Computed values

r2SCAN run on Zr-Ni-Au compound Zr6NiAu2 (P-62m) finished: field gradient Vzz (Au) = 32.8 ×10²¹ V/m², field gradient's asymmetry (Au) = 0.00